First-principles data

crystal & space group & case & functional & remark & result \\
\hline
hydroxylated (101) surface of α-cristobalite SiO2, 4.9 OH nm⁻², all single silanols & - & reaction O-H* + RuCpEt(CO)2 → O-Ru(C5H5)(CO)2* + C2H6 (first ligand exchange), A = 1.63 nm² per surface cell & RPBE//r²SCAN+rVV10 & not checked against measurements & adsorption energy before reaction (negative if bound) 0.26 eV; reaction energy (from the separated reactants to the separated products) -0.16 eV; reaction energy (from the separated reactants to the separated products, at the best site found) -0.07 eV; reaction energy (from the separated reactants to the adsorbed products, before desorption) 0.12 eV; desorption energy of the gaseous product -0.28 eV \\
zinc-blende ZnS(110), with one H2S for each top Zn, a third of them split into SH and H & - & Hf atom (in C6H18HfN3; bonded to 3 N, and to 2 S of the surface) of the adsorbed product of the step S-H* + Hf(NMe2)4 → S-Hf(NMe2)3* + HNMe2, 0.82 nm⁻² coverage & r²SCAN on r²SCAN+rVV10 geometries & the surface is metastable, as it has a lower form; the product may have lower forms & Bader charge of Hf (ground state) 2.28 e; Bader charge of Hf (with the core hole, counting its charge) 2.23 e; adsorbate's gain of Bader electrons with the core hole (which overstates the charge transfer) 0.29 \\
vanadium- and nitrogen-doped tetragonal HfO2 (space group P42/nmc) with V on 12.5% of the cation sites and N on 6.25% of the anion sites & - & zero external stress, random alloy modelled by one Hf28V4O60N4 SQS & DFT (LDA) & not checked against measurements; the tetragonal cell is distorted, and is tetragonal only on average & shortest edge of the pseudocubic cell 4.985 Å; middle edge of the pseudocubic cell 4.986 Å; longest edge of the pseudocubic cell 5.162 Å \\
aqueous Si–Ge oxidation reaction between H2O2 and the SiH2(OH)–Ge(GeH3)3 molecular cluster model of SiGe & - & stepwise oxidative pathway, 1 M etchant, 3 added explicit waters & LC-ωPBE-D3(BJ)/SMD//B3LYP-D4 & this method missed its lab check; ωB97M-V's barriers for Ge and SiGe are far above those from measured etch rates & Gibbs energy barrier at 25 °C (largest rise from the reactants or any minimum reached first) 105.5 kJ/mol; log10 of the Eyring rate per bond in s⁻¹ (25 °C, 1 mol/L of etchant) -5.7 \\
gas-phase reaction SiMe2(NMe2)2 + H2O → SiMe2(NMe2)(OH) + HNMe2 & - & - & ωB97M(2)//PBE0-D3(BJ) & not checked against measurements & reaction enthalpy at 298 K -42.6 kJ/mol \\
wurtzite AlN with Ga replacing Al at the 180° domain wall on (21-30) & - & IDB* domain wall, kink-to-kink distance 2½ cells, step carried by the kinks already present, charge state q = 0, planar defect density of 1 per 82 Å² of wall & r²SCAN+rVV10 & not checked against measurements & barrier for the wall to step through the defect (easier direction) 1.029 eV; barrier for the wall to step through the defect (harder direction) 1.030 eV; highest overall climb for the wall to pass the defect (easier direction) 1.140 eV; highest overall climb for the wall to pass the defect (harder direction) 1.140 eV; barrier for the same area of wall without the defect 1.025 eV \\
tetragonal Mo2N & I41/amd, No. 141 & point defect Al_Mo & DFT-r2SCAN & not checked against measurements; the host's order may not be its lowest; the perfect host can distort, which makes this less sure; may not be converged with the cell's size & solution energy (against bulk Al and bulk Mo) -0.61 eV \\
cubic AlMo3 & Pm-3n, No. 223 & Al–vacancy pair on the Mo sublattice & DFT-r2SCAN & not checked against measurements & binding energy (positive if they attract) (Mo vacancy and Al on Mo's site) 0.68 eV \\